Computed values

We ran r2SCAN on tetragonal Ca2MnPd3Sb4 [#115] and found that its EFG Vzz (Ca) is 0.88 ×10²¹ V/m², its quadrupole asymmetry parameter for calcium is 0.12, its Ca NQCC (absolute value) is 0.865 MHz, its highest Ca NQR frequency is 0.185 MHz and its EFG Vzz (Mn) is -0.04 ×10²¹ V/m².